Computed values

We ran r2SCAN+rVV10 on Ag (space group R-3m, rhombohedral) and found that its theoretical density is 10.57 g/cm^3, its E_hull (compound itself excluded from the hull) is 3 meV per atom, its energy of cohesion is 3.17 eV atom⁻¹ and its electronic density of states at the Fermi level N(E_F) is 0.27 per eV per atom. In experiments on Ag (Fm-3m), the density is 10.5 g/cm³ (bulk) and the cohesive energy is 284 kJ/mol (0 K).
When BeGaSiBN4 (space group I-4) is calculated with r2SCAN, the theoretical density is 4.33 g/cm^3, the E_hull (compound itself excluded from the hull) is 129 meV per atom and the energy of cohesion is 5.64 eV atom⁻¹.